## zinc aluminum selenide [R-3m, rhombohedral], ε<sub>biax</sub> = +3% in the (0001) plane
HSE06+D3 results
mean electron mass: 0.18 electron masses

## Ba2BiTaO6 [C2/m], +3% biaxial strain in the (010) plane, other dimensions held
r2SCAN results
mean in-plane stress, positive in tension: 8.159 GPa